Calculations on Ho6BiSbO6 in Cm with r2SCAN yield a bulk modulus of 111 GPa. Calculations on hexagonal TaCsB$_2$O$_6$ in P$\bar{6}$2m with r2SCAN yield a bulk modulus of 119 GPa. Calculations on La3Cu4P4O2 in I4/mmm with r2SCAN yield a bulk modulus of 96 GPa. With r2SCAN+rVV10, we obtain for cubic InCsF$_3$ in Fm$\bar{3}$m a bulk modulus of 41 GPa. Calculations on PrPd5Zn2 in I4/mmm with PBEsol yield a bulk modulus of 143 GPa. Calculations on CeCr2B6 in Immm with r2SCAN yield a bulk modulus of 249 GPa. With r2SCAN+rVV10, we obtain for Zn2(NH2)F3 in Pc a bulk modulus of 25 GPa. With r2SCAN, we obtain for tetragonal NbUFrO$_6$ in P4$_1$ a bulk modulus of 71 GPa.